Calculated properties

According to DFT-LDA, β-quartz SiO2 (+1.6% uniaxial strain along [0001], other dimensions held) has a conduction-band effective mass of 0.53 m_0. Measurements on SiO2 (amorphous) find an electron mass of 0.5 m_e (film, tunnelling effective mass, thermally grown thin oxide, Fowler-Nordheim tunnelling).